Formula & Space group & Functional & Result & measured \\
\hline
UAsP & #129 & r²SCAN & density 9.31 g/cm³; cohesive energy 4.77 eV/atom; states at Fermi level 0.374 per eV per atom & - \\
InTeBr & P21/c & PBE & density 4.39 g/cm³; energy above competing phases -33 meV/atom; cohesive energy 2.62 eV/atom & - \\
Ba$_2$CaB$_6$O$_{12}$ & #148 & r²SCAN & density 3.63 g/cm³; energy above competing phases -10 meV/atom; cohesive energy 6.60 eV/atom & - \\
molybdenum difluoride dioxide & #146 & r²SCAN+rVV10 & density 3.52 g/cm³; energy above competing phases 45 meV/atom; cohesive energy 5.10 eV/atom & MoO2F2 (phase not stated): density 3.494 g/cm³ (298 K) \\
HfO2 & P4/nmm & PBE & density 11.06 g/cm³; energy above competing phases 248 meV/atom; cohesive energy 7.44 eV/atom & HfO2 (monoclinic, P21/c): cohesive energy 7.81 eV per atom (atomization enthalpy at 298 K, thermochemical cycle); HfO2 (tetragonal, P42/nmc): density 10 g/cm³ \\
magnesium hafnate & #161 & r²SCAN & density 7.33 g/cm³; energy above competing phases 32 meV/atom; cohesive energy 6.76 eV/atom & - \\
Y$_9$Zr$_4$Rh$_4$Sb$_{13}$ & #44 & PBEsol & density 6.87 g/cm³; states at Fermi level 0.12 per eV per atom & - \\
MnFeO3 & C2 & PBE+U & density 4.98 g/cm³ & MnFeO3 (bixbyite, Ia-3): density 5.032 g/cm³ (X-ray) \\
Lu$_3$TaO$_7$ & #20 & r²SCAN & density 9.68 g/cm³; energy above competing phases 14 meV/atom; cohesive energy 7.37 eV/atom & - \\
Cu$_5$Si$_2$S$_7$ & #5 & PBE & density 3.97 g/cm³; energy above competing phases -35 meV/atom; cohesive energy 3.89 eV/atom; states at Fermi level 0.55 per eV per atom & Cu5Si2S7 (monoclinic): density 4.1 g/cm³ \\
Rb3Ca2F7 & I4/mmm & r²SCAN & density 3.46 g/cm³; energy above competing phases 4 meV/atom; cohesive energy 4.62 eV/atom & - \\
Ni2In-type strontium fluoride & - & r²SCAN & density 4.97 g/cm³; energy above competing phases 139 meV/atom; cohesive energy 5.29 eV/atom & SrF2 (Fm-3m): density 4.24 g/cm³ (293 K), cohesive energy 367.1 kcal/mol \\
NaCuTiF7 & Imma & r²SCAN & density 3.09 g/cm³; energy above competing phases 14 meV/atom; cohesive energy 4.59 eV/atom & - \\
layered perovskite Li$_2$SrTa$_2$O$_7$ & #139 & r²SCAN & density 6.75 g/cm³; energy above competing phases -1 meV/atom; cohesive energy 6.44 eV/atom & - \\
NiCrF$_6$ & #87 & r²SCAN+U & density 3.55 g/cm³; energy above competing phases 26 meV/atom & - \\
SrPtTl$_2$ & #63 & PBE & density 10.77 g/cm³; energy above competing phases 7 meV/atom; cohesive energy 3.24 eV/atom; states at Fermi level 0.55 per eV per atom & - \\